Computed values

When the reaction Sn* + 4 F* + 2 CH3SH(g) → Sn vacancy + SnF2(SCH3)2(g) + 2 HF(g) at a top Sn atom (originally bonded to 5 O and 1 F) on fluorinated rutile SnO2(110), with 9.3 F per nm² (1.29 nm² cell) is calculated with HSE06-D3(BJ)//r2SCAN+rVV10 (remark: r2SCAN+rVV10 missed its lab check on which materials etch; sensitive to the slab's thickness), the total reaction energy per atom removed is 4.99 eV.
We ran RPBE//r2SCAN+rVV10 on the etch reaction NiF2(s) + 2 PMe3(g) → NiF2(PMe3)2(g) of bulk NiF₂ crystal (P42/mnm) (remark: only r2SCAN+rVV10 has a lab check's verdict) and found that its total reaction energy per atom removed is -0.82 eV.
When the reaction Hf* + 4 F* + 3 HNMe2(g) → Hf vacancy + HfF(NMe2)3(g) + 3 HF(g) at a top Hf atom (originally bonded to 6 F) on HfF4(-111) (1.78 nm² cell) is calculated with ωB97M-V//r2SCAN+rVV10 (remark: r2SCAN+rVV10 missed its lab check on which materials etch), the total reaction energy per atom removed is 6.38 eV.
When the reaction Hf* + 4 F* + 2 Zn(C2H5)2(g) → Hf vacancy + HfF2(C2H5)2(g) + 2 ZnF(C2H5)(g) at a top Hf atom (originally bonded to 6 F; already out on the surface, 6.3 Å from its lattice site) on surface-fluorinated monoclinic HfO₂(-111) (F coverage: 18.3 atoms/nm²) (in a rebuilt form of the surface, 1.31 nm² cell) is calculated with r2SCAN+rVV10 (remark: this method missed its lab check on which materials etch; the surface has many rebuilt forms, and lower ones may exist; the surface is metastable, as it has a lower form), the total reaction energy per atom removed is 4.81 eV.
When the reaction Mn* + 2 Cl* + 2 Hacnac(g) → Mn vacancy + Mn(acnac)2(g) + 2 HCl(g) (acnac = 4-iminopent-2-en-2-olate) at a top Mn atom (originally bonded to 5 Cl) on (10-14) MnCl₂ (1.58 nm² cell) is calculated with rev-vdW-DF2//r2SCAN+rVV10 (remark: r2SCAN+rVV10 missed its lab check on which materials etch; a structure isn't fully relaxed; another spin state is close in energy), the total reaction energy per atom removed is 2.14 eV.
We ran HSE06-D3(BJ)//r2SCAN+rVV10 on the reaction Pd* + 2 Cl* + HNMe2(g) → Pd vacancy + PdCl(NMe2)(g) + HCl(g) at a top Pd atom (originally bonded to 4 Cl) on α-PdCl₂(110) (1.55 nm² cell) (remark: r2SCAN+rVV10 missed its lab check on which materials etch; another spin state is close in energy) and found that its total reaction energy per atom removed is 5.60 eV.
We ran ωB97M-V//r2SCAN+rVV10 on the reaction Sn* + 4 F* + 2 H2(g) → Sn vacancy + SnH2F2(g) + 2 HF(g) at a top Sn atom (originally bonded to 6 F) on (001) SnF₄ (1.65 nm² cell) (remark: r2SCAN+rVV10 missed its lab check on which materials etch) and found that its total reaction energy per atom removed is 4.60 eV.
We ran ωB97M-V//r2SCAN+rVV10 on the etch reaction HfF4(s) + N2H4(g) → HfF4(N2H4)(g) of bulk HfF₄ crystal (C2/c) (remark: only r2SCAN+rVV10 has a lab check's verdict) and found that its total reaction energy per atom removed is 1.66 eV.
When the reaction Sc* + 3 F* + N2H4(g) → Sc vacancy + ScF3(N2H4)(g) at a top Sc atom (originally bonded to 5 F) on fivefold site on the (100) surface of ScF₃ (1.62 nm² cell) is calculated with r2SCAN+rVV10 (remark: not checked against measurements; includes a rearrangement of the surface; the vacancy's form may be peculiar to r2SCAN+rVV10), the total reaction energy per atom removed is 3.86 eV.
We ran ωB97M-V//r2SCAN+rVV10 on the reaction Al* + 3 F* + 2 Htfac(g) → Al vacancy + AlF(tfac)2(g) + 2 HF(g) (tfac = trifluoroacetylacetonate) at a top Al atom (originally bonded to 6 F) on 6-coordinate surface site on α-AlF₃(01-12) (1.92 nm² cell) (remark: r2SCAN+rVV10 missed its lab check on which materials etch) and found that its total reaction energy per atom removed is 4.37 eV.
When the reaction Cu* + HCl(g) + 2 PMe3(g) → Cu vacancy holding 1 H + CuCl(PMe3)2(g) at a top Cu atom (originally bonded to 1 O) on bare Cu2O(111) (1.24 nm² cell) is calculated with rev-vdW-DF2//r2SCAN+rVV10 (remark: not checked against measurements; its electronic state is in doubt), the total reaction energy per atom removed is -1.76 eV.
When the reaction Hf* + 4 F* + H2(g) → Hf vacancy + HfHF3(g) + HF(g) at a top Hf atom (originally bonded to 6 F) on amorphous HfOF2 (1.39 nm² cell) is calculated with ωB97M-V//r2SCAN+rVV10 (remark: r2SCAN+rVV10 missed its lab check on which materials etch; one site of one small amorphous model), the total reaction energy per atom removed is 5.06 eV.